Calculated properties

Formula & Case & Theory & Remark & Log10 of the reverse rate constant in s⁻¹ (250 °C) \\
\hline
bare TiN(100) & reaction Mo(PhEt)2 → C16H19Mo* + H* (by C-H scission, on the surface's metal atoms; Mo(PhEt)2 = bis(ethylbenzene)molybdenum) at a full inhibitor layer of 3-hexyne (bound by hexyne → C6H9* + ½ H2; 2.8 per nm²), less one molecule per cell,, 1.78 nm² cell, gas at 10 Pa & transition-state theory on optB88-vdW//r2SCAN+rVV10 & not checked against measurements; a spectator ligand has slipped on or left its metal; an unconfirmed saddle; with estimated vibrations & 10.6 \\